DFT results

formula & case & functional & remark & result \\
\hline
clean Cu(111) & reaction C2H2N3* + H2O → triazole + OH* at a full inhibitor layer of 1,2,4-triazole (bound by triazole → C2H2N3* + ½ H2; 5.4 per nm²), lateral cell area 1.48 nm², under 10 Pa of gas & transition-state theory on optB88-vdW//r2SCAN+rVV10 & r2SCAN+rVV10 missed its lab check on layers' densities and losses; an upper limit; from a constrained structure, not a true saddle; includes a rearrangement of the surface; other bonds change too; the loss may only thin the layer; with estimated vibrations & lg(r$_{net}$ / s⁻¹) per site, competing pathways excluded, T = 150 °C 0.3; lg(r$_{net}$ / s⁻¹) per site, competing pathways excluded, T = 250 °C 1.4; lg(r$_{net}$ / s⁻¹) per site, competing pathways excluded, T = 350 °C 2.0; lg(r$_{net}$ / s⁻¹) per site, competing pathways excluded, T = 450 °C 2.3 \\
clean W(110) & reaction MoCp2H2 → MoH(C5H5)2* + H* (MoCp2H2 = bis(cyclopentadienyl)dihydridomolybdenum) at a full inhibitor layer of aniline (bound by aniline → C6H6N* + ½ H2; 2.7 per nm²), lateral cell area 1.48 nm², under 10 Pa of gas & transition-state theory on r2SCAN+rVV10 & not checked against measurements; a higher saddle may lie on the way; a spectator ligand has slipped on or left its metal; assumes that the H is carried off; from a constrained structure, not a true saddle; other bonds change too; the inhibitors move aside, over an unknown barrier; the top may be a constrained point on the way into the layer; with estimated vibrations & lg(r$_{net}$ / s⁻¹) per site, competing pathways excluded, T = 150 °C -2.5; lg(r$_{net}$ / s⁻¹) per site, competing pathways excluded, T = 250 °C -2.2; lg(r$_{net}$ / s⁻¹) per site, competing pathways excluded, T = 350 °C -2.0 \\
OH-terminated amorphous SiO$_{2}$ (4.1 OH nm⁻²) & reaction [C8H18O3P]* + Mo(CO)6 → [C8H18O3P]Mo(CO)5* + CO at a full inhibitor layer of octylphosphonic acid (bound by OctPO3H2 + OH* → PC8H18O3* + H2O; 4.1 per nm²), less one molecule per cell,, lateral cell area 1.45 nm², under 10 Pa of gas & transition-state theory on HSE06-D3(BJ)//r2SCAN+rVV10 & not checked against measurements; an unconfirmed saddle; one patch of a glass that a learned potential made; the reference layer relaxed to a lower form; the separated products may be too high; the slab has a lower form; with estimated vibrations & lg(r$_{net}$ / s⁻¹) per site, competing pathways excluded, T = 150 °C -19.8; lg(r$_{net}$ / s⁻¹) per site, competing pathways excluded, T = 250 °C -16.1; lg(r$_{net}$ / s⁻¹) per site, competing pathways excluded, T = 350 °C -13.6 \\
a-MoO$_{3}$ with 4.1 OH/nm² (Mo native oxide model) & reaction O-H* + Ru(cymene)(chd) → O-Ru(chd)(cymene·H)* (Ru(cymene)(chd) = (1,3-cyclohexadiene)(p-cymene)ruthenium), lateral cell area 1.46 nm², under 10 Pa of gas & transition-state theory on optB88-vdW//r2SCAN+rVV10 & r2SCAN+rVV10 missed its lab check on sticking probabilities; a lower path may exist; a spin crossing wasn't calculated; a structure isn't fully relaxed; its electronic state is in doubt; one patch of a glass that a learned potential made; the product can fall back, so it assumes a further step that takes 1 s; with estimated vibrations & lg(r$_{net}$ / s⁻¹) per site, competing pathways excluded, T = 150 °C -11.7; lg(r$_{net}$ / s⁻¹) per site, competing pathways excluded, T = 250 °C -9.5; lg(r$_{net}$ / s⁻¹) per site, competing pathways excluded, T = 350 °C -8.1; lg(r$_{net}$ / s⁻¹) per site, competing pathways excluded, T = 450 °C -8.2 \\